NH2NH adsorbed on Rh(111) precovered with 1.3 (Cp) per nm², 1.57 nm² cell
functional: RPBE//rev-vdW-DF2
remark: the same calculation in rev-vdW-DF2 missed its lab check on clean surfaces; the clean surface's cell may differ in width
adsorption energy difference from the bare surface (positive if weaker): 0.27 eV